[r2SCAN meta-GGA] Ti6V3WSi6 in P312: energy of mixing from Ti3V2Si3 and Ti3W2Si3 in the P63/mcm structure = -9.837 meV/atom